Calculated properties

[r2SCAN+D3(BJ)] Zn₄SiGe₃N₈ (space group P1), under uniaxial strain of +1.2% in the [010] direction: CBM effective mass = 0.24 mₑ
[DFT-PBEsol] ordered Zr₀.₅Hf₀.₅O₂ (space group I4̄m2), +1.5% biaxial strain parallel to (001): CBM effective mass = 0.61 mₑ
[DFT-r2SCAN] Ba₂NF (space group P3̄m1): CBM effective mass = 0.64 mₑ
[mBJ] lanthanum yttriate (space group P3̄m1) (remark: doubtful): CBM effective mass = 2.97 mₑ